Ca5La (space group P-6m2, no. 187) by r²SCAN => average Bader volume of Ca 33.1 Å³, average Bader volume of La 70.0 Å³
Ag2ZnAl (space group Imm2, no. 44) by r²SCAN => average Bader volume of Ag 19.0 Å³, average Bader volume of Zn 14.3 Å³, average Bader volume of Al 10.9 Å³
NaTlUF6 (space group P-31c, no. 163) by r²SCAN+U => average Bader volume of Na 8.3 Å³, average Bader volume of Tl 33.0 Å³, average Bader volume of U 17.9 Å³, average Bader volume of F 18.9 Å³
KSrInAs2 (space group C2/m, no. 12) by r²SCAN+rVV10 => average Bader volume of K 24.7 Å³, average Bader volume of Sr 21.6 Å³, average Bader volume of In 24.4 Å³, average Bader volume of As 42.6 Å³
CePdSb (space group P63/mmc, no. 194) by r²SCAN => average Bader volume of Ce 21.8 Å³, average Bader volume of Pd 23.4 Å³, average Bader volume of Sb 29.4 Å³
Zr2Ti3Ir (space group P63/mmc, no. 194) by r²SCAN => average Bader volume of Zr 18.5 Å³, average Bader volume of Ti 14.6 Å³, average Bader volume of Ir 29.2 Å³
YPdPtAg (space group Pmmm) by r²SCAN => average Bader volume of Y 13.2 Å³, average Bader volume of Pd 18.8 Å³, average Bader volume of Pt 22.2 Å³, average Bader volume of Ag 17.4 Å³
MgAgZn4 (space group F-43m) by r²SCAN => average Bader volume of Mg 6.3 Å³, average Bader volume of Ag 21.2 Å³, average Bader volume of Zn 16.2 Å³